Calculated properties

Task: estimate the rev-vdW-DF2 result for the reaction Al(CH3)* → Al* + CH3* on Al-terminated Al3Ta(110) precovered with 17.2 Al per nm² (supercell area of 1.4 nm²) (remark: the saddle has no imaginary mode on a rigid slab).
Answer: length of the breaking Al-C bond in the transition state 2.43 Å, q_Bader(ads) at the TS -0.63 e and ZPVE correction to the forward barrier height -0.02 eV

Q: What does rev-vdW-DF2 give for the reaction Al(iPr-amd)(CH3)2* → Al(iPr-amd)(CH3)* + CH3* on Al-terminated Ni2Al3(10-11) (iPr-amd: N,N'-diisopropylacetamidinate) (remark: the barrier may be too low, as DFT didn't follow the whole path; the barrier may be far too high, as the path may not begin at the reactant's lowest pose)?
A: The length of the breaking Al-C bond in the transition state is 2.54 Å, the ν‡ (magnitude of the imaginary frequency, fixed slab) is 61 cm⁻¹, the q_Bader(ads) at the TS is -1.16 e and the ZPVE correction to the forward barrier height is 0.04 eV.

Q: What does rev-vdW-DF2 give for (C5H5)Al(N(CH3)2)(a) → Al(N(CH3)2)(a) + C5H5(a) over Al/Ru-terminated RuAl(110)?
A: The length of the breaking Al-C bond in the transition state is 2.69 Å, the ν‡ (magnitude of the imaginary frequency, fixed slab) is 128 cm⁻¹, the q_Bader(ads) at the TS is 0.26 e and the ZPVE correction to the forward barrier height is -0.06 eV.